Computed values

1. Pt2SnSSe5 (P3m1), biaxially strained by -3.6% in the (0001) plane: rev-vdW-DF2 computed band gap 0.23 eV
2. CaFeOTe (P21/m), +1% biaxial strain in the (001) plane: DFT-PBEsol volume 19.7 Å³/atom
3. Ti2Ni4ZnAl (P-3m1), -3.6% uniaxial strain along [1-100]: BEEF-vdW volume 13.4 Å³/atom
4. Al3Mo2Cu (P4/mmm): r2SCAN-L density of states within about 0.2 eV of the Fermi level 0.542 states/eV per atom
5. NiGe4 (P3121): DFT-PBEsol energy of formation -0.06 eV/atom
6. BaPbTa2Se6 (P4/mmm): DFT-r2SCAN (remark: doubtful) density of states within about 0.2 eV of the Fermi level 0.370 states/eV per atom
7. sodium selenate (Na2SeO4) (Cmcm): AM05 computed band gap 2.93 eV
8. AuPd3 (Cmmm): DFT-r2SCAN bulk modulus 177 GPa
9. Ga4Cu3PdBa2 (P-4m2): PET-OMat-S (machine-learned potential) (remark: doubtful: it relaxed to a cell whose proportions differ from the given one's by over 8%) volume 21.3 Å³/atom
10. NiIrMnTa (Pmmm): WC density of states within about 0.2 eV of the Fermi level 0.860 states/eV per atom, mean Fermi velocity 3.191 10⁵ m/s, spin polarisation near the Fermi level 7.56 %, largest spin moment on one atom 1.876 μB, orbital moment of the most magnetic element 0.028 μB
11. GaSc3Y2N6 (Pm): GW (G₀W₀@r2SCAN) computed band gap 1.13 eV
12. tetragonal rutile vanadium dioxide, two-up, two-down spin sequence: WC energy relative to the parallel start 47.67 meV per V atom
13. Sn2AgLaMg (I-4m2): optB88-vdW density of states within about 0.2 eV of the Fermi level 0.611 states/eV per atom
14. SnTa2O6 (C2/c), biaxially strained by -1.5% in the (010) plane: AM05 computed band gap 2.12 eV
15. Ba2Cu2BiAs (Pmmn): DFT-r2SCAN volume 28.0 Å³/atom
16. AlY4As5 (I4/m): DFT-PBEsol volume 22.9 Å³/atom
17. NiCaSi2 (P6_3/mmc): SCAN (remark: doubtful: it includes the strain energy of another functional's geometry) energy relative to the Cmcm structure 26.46 meV/atom
18. Na2CsSb (R-3m): DFT-HSE06 energy of formation -0.47 eV/atom
19. Pb3Ba (Pm-3m): DFT-HSE06 volume 33.1 Å³/atom
20. NiTmGe (P6_3/mmc): SevenNet-l3i5 (machine-learned potential) lowest optical phonon at the zone centre (negative if imaginary) -40.23 cm⁻¹
21. Ti3STe5 (P3m1), +3% biaxial strain in the (0001) plane, other dimensions held: r2SCAN+D3(BJ) density of states within about 0.2 eV of the Fermi level 0.408 states/eV per atom, energy relative to the unstrained cell 14.81 meV/atom, mean in-plane stress, positive in tension 2.967 GPa
22. ReW2S2Se4 (P3m1): TASK computed band gap 0.00 eV
23. AgGdLa2 (I4/mmm): DFT-PBEsol energy of formation -0.12 eV/atom
24. NpGa6 (P4/mmm): HLE17 density of states within about 0.4 eV of the Fermi level 0.643 states/eV per atom, largest spin moment on one atom 5.046 μB
25. Pb3STeSe (C2/m), biaxially strained by +1.2% in the (100) plane: AM05 (remark: doubtful) hole mass (harmonic mean over directions) 0.138 m_e
26. Al3Ir2Fe (P4/mmm): AM05 computed band gap 0.00 eV
27. CdZnCsBO3Cl2 (R3), at a pressure of 0.5 GPa: DFT-r2SCAN volume 24.6 Å³/atom
28. PbBeNa2P2 (P3m1), biaxially strained by -3% in the (0001) plane: DFT-HSE06 strain normal to the (0001) plane 1.133 %
29. Ni6TaSi (P4/mmm): r2SCAN-L density of states within about 0.2 eV of the Fermi level 0.511 states/eV per atom
30. Nb2Pb3O8 (R-3m): DFT-HSE06 mean electron mass 1.55 m_e
31. CFN (Imm2): TASK mean electron mass 0.93 m_e
32. HgNiLa2O6 (R-3): CHGNet 0.3.0 (machine-learned potential) lowest optical phonon at the zone centre (negative if imaginary) 78.69 cm⁻¹